First-principles data

| compound | symmetry | case | theory | remark | result |
|---|---|---|---|---|---|
| SnTiPb$_2$O$_6$ | Pmm2 | - | mTASK | - | reciprocal of the direction-averaged inverse hole effective mass 0.652 mₑ |
| WMgN$_2$ | P6$_3$/mmc | (0001)-plane biaxial strain: +2%, cell clamped out of plane | LDA | - | reciprocal of the direction-averaged inverse hole effective mass 0.356 mₑ |
| GePtS$_3$Se | Pm | - | PBEsol | - | reciprocal of the direction-averaged inverse hole effective mass 0.910 mₑ |
| Al2TiO5 | Pnnm | +2% biaxial strain in the (010) plane | PBEsol | doubtful | reciprocal of the direction-averaged inverse hole effective mass 3.437 mₑ |
| Mg$_2$K$_3$F$_7$ | I4/mmm | -3% (001) biaxial strain | PBEsol | - | reciprocal of the direction-averaged inverse hole effective mass 3.294 mₑ; strain energy 12.22 meV/atom; mean in-plane normal stress in the tension-positive convention -4.601 GPa |
| Rn | P63/mmc | - | LDA | - | reciprocal of the direction-averaged inverse hole effective mass 0.833 mₑ |
| C$_{14}$H$_{12}$Cl$_6$Si$_2$ | P$\bar{1}$ | - | GLLB-SC | doubtful | reciprocal of the direction-averaged inverse hole effective mass 5.336 mₑ |
| SnPb$_2$SrTe$_3$S | Pm | +2% uniaxial deformation along [100], cell otherwise fixed | r2SCAN | doubtful | reciprocal of the direction-averaged inverse hole effective mass 0.167 mₑ |
| Rb5CuO2Te | P4/mmm | - | r2SCAN | doubtful | reciprocal of the direction-averaged inverse hole effective mass 2.912 mₑ |
| Ga$_4$Se$_3$S | P6$_3$mc | +2.4% strain applied along the [1$\bar{1}$00] axis | EV93 | - | reciprocal of the direction-averaged inverse hole effective mass 0.398 mₑ |
| BaTeWO$_6$ | P3 | - | PBEsol | doubtful: two programs disagree under PBEsol | reciprocal of the direction-averaged inverse hole effective mass 2.790 mₑ |
| C$_{10}$H$_{14}$O$_4$Ni | P$\bar{1}$ | - | HSE06 | doubtful | reciprocal of the direction-averaged inverse hole effective mass 2.618 mₑ |
| Sr$_2$OTe | P4/nmm | external pressure of 6 GPa | MGGAC | - | reciprocal of the direction-averaged inverse hole effective mass 0.746 mₑ; median optical transition energy E$_{med}$ 6.995 eV |
| Li$_2$NaCs$_2$Br$_5$ | P1 | - | r2SCAN | - | reciprocal of the direction-averaged inverse hole effective mass 1.976 mₑ |
| LiC$_2$S$_2$ | C2/m | - | BLYP+D3 | - | reciprocal of the direction-averaged inverse hole effective mass 0.860 mₑ |
| Ga$_4$CdAs$_4$Se | Cm | using the CdGa$_4$P$_4$Se cell parameters | r2SCAN | - | reciprocal of the direction-averaged inverse hole effective mass 0.171 mₑ |